AlPaRu$_2$ (P4/mmm, #123) (temperature: 1600) was studied in PET-MAD, where its CTE anisotropy Δα (max − min over a, b and c) between 300 K and 1600 K, from MD using a universal MLIP equals 6.4 10⁻⁶/K. Within r2SCAN+rVV10, the point defect Co$_{i}$ in ordered CdSe$_{0.25}$S$_{0.75}$ (Pmn2$_1$, #31) is found to have a change in cell volume induced by one extra cobalt atom of 13.0 Å³ and a ΔM$_{tot}$ of the cell on adding one Co atom of 1.27 μ_B. ordered Cd$_{0.5}$Zn$_{0.5}$SiAs$_2$ (I$\bar{4}$, #82) was studied in r2SCAN+rVV10, where its bulk modulus equals 75 GPa. BaO$_3$Zn$_2$ (Cmc2$_1$, #36) was studied in DFT-r2SCAN, where its density ρ equals 5.87 g/cm^3, its energy above the lowest-energy combination of other phases equals 8 meV atom⁻¹ and its cohesive energy of the solid equals 4.30 eV per atom. Within DFT-r2SCAN, a (210)-oriented ordered Mg$_{0.25}$Zn$_{0.75}$O surface (Pmn2$_1$, #31) is found to have an adsorption energy of intact CH$_4$ (r²SCAN) of -0.31 eV. ZrCoAs (Pnma) was studied in DFT-r2SCAN, where its modulus of elasticity in shear equals 95 GPa and its modulus of elasticity in tension equals 239 GPa. RhIr7 (Fm-3m) was studied in DFT-r2SCAN, where its magnetic moment per atom equals 0.0 μ_B/atom. Within DFT-r2SCAN, Nb2MoGaC2 (P63/mmc) is found to have a magnetic moment per atom of 0.0 μ_B/atom. Within r2SCAN+rVV10, AlGeO$_3$ (P$\bar{3}$1m, #162) is found to have a bulk modulus of 149 GPa. a (100)-oriented IrTi$_5$ surface (Cmmm, #65) was studied in DFT-r2SCAN, where its work function φ equals 3.6 eV. Within HSE06 with spin-orbit coupling, InSbTe$_3$ (P2$_1$/m, #11) is found to have a theoretical electronic band gap of 0.0 eV. Sb$_3$Sr$_5$ (P6$_3$/mcm, #193) was studied in r2SCAN+rVV10, where its elongation of the equilibrium morphology equals 1, its degree of flatness of the equilibrium particle shape equals 1.24, its dominant facet family's share of the equilibrium crystal shape (ECS) area equals 28 %, its area-averaged γ of the equilibrium crystal shape (ECS) equals 0.699 J m⁻², its nanoparticle formation energy (size 5 nm) equals -1.027 eV per atom and its Wulff crystal sphericity equals 0.96.